First-principles data

| Crystal | Space group | Case | Theory | Remark | Result |
|---|---|---|---|---|---|
| ferroelectric orthorhombic hafnium(IV) oxide | - | Ti atom occupying a Hf lattice site complexed with a N atom occupying an O lattice site, in its lowest form at each charge | DD-r2SCAN | not checked against measurements | lowest of the three principal elastic dipole components, charge -1, Fermi level pinned to the VBM (positive = lattice dilation) -4.3 eV; intermediate principal value of the force dipole tensor (elastic dipole, positive for dilation of the crystal) in the -1 charge state, EF at the valence band top -2.9 eV; maximum principal elastic dipole, charge -1, EF − E_VBM = 0 (positive for expansion) 1.7 eV |
| Mg5Hg3 intermetallic | P63/mcm | r2SCAN structure | r2SCAN + Boltzmann transport with a constant mean free path | not checked against measurements | relative resistivity change in a transverse magnetic field (orbital effect, averaged over three axes, B times mean free path of 100 T nm) 6.1 %; relative resistivity change in a transverse magnetic field (orbital effect, averaged over three axes, B times mean free path of 1000 T nm) 98 %; longitudinal orbital magnetoresistance Δρ/ρ at Bℓ = 100 T nm, averaged over three axes 3.2 %; longitudinal orbital magnetoresistance Δρ/ρ at Bℓ = 1000 T nm, averaged over three axes 33 % |
| amorphous In-Ga-Zn oxide (In:Ga:Zn = 2:2:1) | - | Ga atom (bonded to 4 O at 1.80 to 1.88 Å), defect-free, quenched sample 3 | DFT (r2SCAN) | such values missed their lab check; a learned potential made the glass | ⁷¹Ga quadrupole coupling constant (C_Q) 15.6 MHz; electric field gradient asymmetry parameter 0.80 |
| amorphous 2:1:1 indium-gallium-zinc oxide | - | In atom (bonded to 5 O at 2.06 to 2.19 Å), defect-free, quenched sample 2 | r2SCAN with semicore states | such values missed their lab check, which had only other elements; a learned potential made the glass | C_Q(¹¹⁵In) -185 MHz |
| C-type dysprosium sesquioxide | - | Ta interstitial | hybrid DFT (HSE06) | a lower state may be missing; this method missed its lab check | highest stable defect charge state 5 e; lowest stable defect charge state -1 e |
| H transfer from adsorbed COH to the Ni/Si-terminated NiSi(010) surface (unit cell with b < a < c) to give CO* and H* | - | - | harmonic transition-state theory on rev-vdW-DF2 | this method missed its lab check on barriers | log₁₀ of the forward rate constant kf (s⁻¹) at 200 °C 9.0; log₁₀ of the forward rate constant kf (s⁻¹) at 300 °C 9.6; log₁₀ of the forward rate constant kf (s⁻¹) at 400 °C 10.0; log10 of the site-normalized backward rate constant in s⁻¹ at unit coverages, 300 °C 1.6 |
| gas-phase DEA channel W(NO) + e⁻ → W⁻ + NO | - | - | PBE0-D3(BJ)//ωB97X-D3(BJ) | not checked against measurements; a ground state's spin is unsure | minimum energy thermochemically required for the reaction at 0 K 2.31 eV |
| clean Cu(111) | - | reaction Mo(NMe2)4 → C8H23MoN4* + H* (by C-H scission; Mo(NMe2)4 = tetrakis(dimethylamido)molybdenum), 0.88 nm² cell | r2SCAN+rVV10 | not checked against measurements | E(adsorbed products) − E(separated reactants), with the surface annealed -1.55 eV |
| dissociation of Al(Me-amd)I* into AlI* and Me-amd* on Al/Sc-terminated Al3Sc(111) | - | Me-amd: N,N'-dimethylacetamidinate | RPBE//rev-vdW-DF2 | DFT didn't follow the whole path | activation energy (Ea) relative to the adsorbed reactant state 0.74 eV |
| oxygen vacancy (V_O) in amorphous indium gallium zinc oxide with In:Ga:Zn = 1:2:1 | - | 171-atom sample no. 3 | HSE06 + transition-state theory with r2SCAN prefactors | a learned potential made the glass; not checked against measurements; the highest saddle's energy is only estimated; corrected for the glass's own relaxation | log₁₀(D / cm² s⁻¹) at 100 °C for EF = E_CBM, including trapping at q = 0 -22.8; log₁₀(D / cm² s⁻¹) at 200 °C for EF = E_CBM, including trapping at q = 0 -18.4; log₁₀(D / cm² s⁻¹) at 300 °C for EF = E_CBM, including trapping at q = 0 -15.6; log₁₀(D / cm² s⁻¹) at 400 °C for EF = E_CBM, including trapping at q = 0 -13.5 |
| the gas-phase dissociative electron attachment e⁻ + Ga(O)H → GaH⁻ + O | - | - | CCSD(T)//ωB97X-D3(BJ) | not checked against measurements | minimum energy thermochemically required for the reaction at 0 K 4.30 eV |
| rutile TiO2 with 1 Ga for Ti and 1 Ta for Ti in 16 formula units | - | lowest arrangement found, stress-free, space group Fmmm, the ideal rutile cell's axes a ≤ b | PBEsol on r2SCAN+rVV10 geometries | this method missed its lab check | clamped-ion permittivity ε∞,a 7.03; electronic dielectric constant ε∞ along b 7.03; high-frequency dielectric constant along c 8.32 |
| amorphous gallium zinc oxide with an atomic Ga:Zn ratio of 1:5 | - | Ga atom (with a share of the trapped electrons; neighbours O at 1.90, 1.93 and 1.97 Å; nearest metal Zn at 2.41 Å; 2.93 Å from the defect) at an O vacancy holding one H (charge -1; as H on metal; the missing O was bonded to 1 Ga and 2 Zn; nearest metals Zn at 1.8 Å, Zn at 2.1 Å, Zn at 2.7 Å, Zn at 2.7 Å and Ga at 2.9 Å) | DFT (r2SCAN) | a learned potential made the glass; metals trap two of the electrons, and in HSE06 such forms are almost never as stable as charge +1 | increase in s-electron count within the atomic sphere relative to the same atom without the defect 0.13 |
| HfO2/SiO2 gate stack on Si(001) | - | Si atom (bonded to 4 O at 1.60 to 1.64 Å; 4.5 Å from the defect's centre; 1.8 Å into the amorphous SiO2 from the SiO2/HfO2 interface nearest the channel's upper face) at interstitial H (charge +1; 1.3 Å into the amorphous SiO2 from the Si/SiO2 interface at the channel's upper face) in a stack | PBEsol ΔSCF on HSE06 geometries | atoms' shifts narrowly missed their lab check; one small model of the interface; the frozen core made Si's shifts 12% too large in test molecules; includes this model's interface dipole | Si 2p binding energy shift with respect to the average in the interior of defect-free silicon 3.10 eV; silicon 2p chemical shift excluding final-state screening, referred to the average photoemission line inside the Si without the defect 1.10 eV; final-state contribution to the Si 2p core-level shift relative to the mean line inside defect-free Si 2.00 eV |
| nitrided SiO2 on the (0001) and (000-1) faces of 4H-SiC | - | C atom (bonded to 1 H at 1.09 Å and 3 Si at 1.87 to 1.92 Å; 0.9 Å into the 4H-SiC from the interface at the C face (000-1) of 4H-SiC) in a stack | PBEsol ΔSCF on HSE06 geometries | atoms' shifts narrowly missed their lab check; one small model of the interface | C 1s XPS peak shift toward higher binding energy from the average position inside the 4H-SiC 0.49 eV; C 1s binding energy shift due to initial-state effects, relative to the average inside the 4H-SiC 0.14 eV; electronic relaxation contribution to the C 1s BE shift from the average over interior carbon atoms of the 4H-SiC 0.35 eV |
| one Cr atom on suspended single-layer 1H-MoSe2 containing one Mo vacancy | - | where it lands | r2SCAN+rVV10 | this method missed its lab check | distance from the sheet's mid-plane 0.00 Å |